According to DFT (PBEsol), Ca2Sn4BiSb3 (Pm) (under 4 GPa) (remark: doubtful) has a density of states within about 0.2 eV of the Fermi level of 0.376 states/eV per atom.

According to revTPSS, ScH3 (R-3c) (at 10 GPa) has a density of states within about 0.2 eV of the Fermi level of 0.043 states/eV per atom.

According to DFT (r2SCAN), ZrPd8 (I4/mmm) has a volume of 15.4 Å³ per atom.

According to DFT (r2SCAN), Mg2Ag3Cd3 (P-6m2) (uniaxial [1-100] strain of +1.6%, laterally clamped) has a density of states within about 0.2 eV of the Fermi level of 0.301 states/eV per atom, an energy relative to the unstrained cell of 1.376 meV/atom and a uniaxial stress, positive in tension of 1.687 GPa.